crystal	space group	case	method	result	observed
Pb3CGe2	I-4m2, No. 119	-	PET-OMat-S (machine-learned potential)	lowest Γ-point phonon frequency excluding acoustic modes (imaginary reported as negative) 30.12 1/cm	-
Ru3Rh	P-6m2, No. 187	(0001)-plane biaxial strain: -1%	DFT-PBE	lowest Γ-point phonon frequency excluding acoustic modes (imaginary reported as negative) 122.4 1/cm	-
titanium(IV) oxide	P6222, No. 180	(11-20)-plane biaxial strain: -4.5%	DFT-PBEsol	lowest Γ-point phonon frequency excluding acoustic modes (imaginary reported as negative) -83.74 1/cm; average ε∞ 3.693; n_avg (long-wavelength limit, mean over directions) 1.922	unstrained TiO2 (anatase, I41/amd): refractive index = 2.5 (visible light, approximate average value); unstrained TiO2 (rutile, P42/mnm): electronic permittivity = 7.37 (weighted mean over directions)
β-Pd3Mg	Pm-3m, No. 221	-	MACE-MPA-0 (machine-learned potential)	lowest Γ-point phonon frequency excluding acoustic modes (imaginary reported as negative) 113.8 1/cm	-
ZrGeO4	P-4m2	-	DFT (LDA)	lowest Γ-point phonon frequency excluding acoustic modes (imaginary reported as negative) -96.94 1/cm	-
BaLu2Zr	P-6m2, No. 187	-	PET-OMat-S (machine-learned potential)	lowest Γ-point phonon frequency excluding acoustic modes (imaginary reported as negative) 17.86 1/cm	-
TaHfSe4	P-6m2, No. 187	-	rev-vdW-DF2	lowest Γ-point phonon frequency excluding acoustic modes (imaginary reported as negative) 10.68 1/cm	-
Al2AsSb	R3m	+3% shear strain between [1-100] and [0001]	PBE+D3(BJ)	lowest Γ-point phonon frequency excluding acoustic modes (imaginary reported as negative) 57.44 1/cm	-
tetragonal BiOCl	P4/nmm	+1.5% uniaxial strain along [110]	MACE-MPA-0+D3(BJ) (machine-learned potential)	lowest Γ-point phonon frequency excluding acoustic modes (imaginary reported as negative) 66.13 1/cm	-
W2Se3Te	P21/m, No. 11	-	PET-OMat-S+D3(BJ) (machine-learned potential)	lowest Γ-point phonon frequency excluding acoustic modes (imaginary reported as negative) 19.90 1/cm	-
Mg2AsCl	P3m1, No. 156	(0001)-plane biaxial strain: +1.2%	MACE-MPA-0+D3(BJ) (machine-learned potential)	lowest Γ-point phonon frequency excluding acoustic modes (imaginary reported as negative) 81.29 1/cm	-
Ni4GeSi3	R3, No. 146	-	PET-OMat-S (machine-learned potential)	lowest Γ-point phonon frequency excluding acoustic modes (imaginary reported as negative) 104.6 1/cm	-